Simulation summary

| crystal | space group | case | theory | remark | result |
|---|---|---|---|---|---|
| MnNi3La2Si4 | P-4m2 | - | r2SCAN | - | calculated density 6.203 g/cc; mean nearest-neighbour (NN) spacing 2.546 angstrom; unit-cell parameter a 4.087 angstrom; length of lattice vector c 9.955 angstrom; average first-shell bond length around the Si site 2.406 angstrom |
| AlZn2Cu5 | I4/mmm | - | MACE-MPA-0 (machine-learned potential) | - | formation energy -0.14 eV atom⁻¹ |
| ZnSbP | R3m | - | PBEsol | - | density of states within about 0.2 eV of the Fermi energy 0.288 states/eV per atom; mean carrier speed at the Fermi energy 9.649 10⁵ m/s; Hill-averaged shear modulus GH 27.78 GPa; E_VRH 74.11 GPa; stiffness matrix element C11 103.9 GPa; stiffness matrix element C12 55.70 GPa |
| Fe2NbMg | Fm-3m | - | TPSS | - | theoretical band-gap energy 0.00 eV |
| Al4Ni5Ge | P4/mmm | - | MACE-MPA-0 (machine-learned potential) | - | incompressibility 161 GPa |
| Zr3TiC2Sn2 | P3m1 | +2.4% uniaxial strain parallel to [11-20] | PET-OMAD-S (machine-learned potential) | - | volume 17.0 Å3/atom |
| Hf4GaS8 | F-43m | on the lattice of Ti4GaS8 | r2SCAN | - | density of states within about 0.4 eV of the Fermi energy 0.329 states/eV per atom; Hill-averaged shear modulus GH 36.85 GPa; E_VRH 99.64 GPa; stiffness matrix element C11 158.0 GPa; stiffness matrix element C12 89.25 GPa; stiffness matrix element C44 38.58 GPa |
| hexagonal WSi2 | - | +0.8% uniaxial strain parallel to [1-100] | v2-sregTM | doubtful: the gap is so narrow that the bands may be crossed or inverted | theoretical smallest direct gap 0.672 eV |
| ordered FeSn1.25Si0.75 | C2 | constrained to the Fe4Si3Ge5 lattice | PBEsol | doubtful: the average over energy may be far from the value at the Fermi level itself, and can even change the other way | density of states within about 0.4 eV of the Fermi energy 0.380 states/eV per atom |
| Zn3Rh2Y | P6/mmm | - | LDA | - | density of states within about 0.2 eV of the Fermi energy 0.608 states/eV per atom |
| AlGaCuAu | F-43m | - | PBEsol | - | density of states within about 0.2 eV of the Fermi energy 0.435 states/eV per atom; mean carrier speed at the Fermi energy 8.704 10⁵ m/s |
| Fe2Co | P-3m1 | +2.4% biaxial strain in the (0001) plane, other dimensions held | PBEsol | - | net magnetic moment μ 2.31 μB per atom |